DFT results

When the initial uptake of bis(diethylamino)silane with no inhibitor on bare Cu(111) against SiOCH (modelled by methylated amorphous SiO2 with 2.8 Si-CH3 and 1.4 OH per nm²) (precursor at 10 Pa) is calculated with transition-state theory on r2SCAN+rVV10 (no better than guessing on published processes) (remark: this method missed its lab check on sticking probabilities; first steps on ideal surfaces, not a film's selectivity; one patch of a glass that a learned potential made; the slab may have a lower form; this approach missed its lab check on selectivity; uptake on Cu(111) may be too high; uptake on SiOCH may be too high), the log10[uptake rate on Cu(111) / uptake rate on SiOCH] at 150 °C is 2.1, the log10[uptake rate on Cu(111) / uptake rate on SiOCH] at 250 °C is 3.2 and the log10[uptake rate on Cu(111) / uptake rate on SiOCH] at 350 °C is 3.9.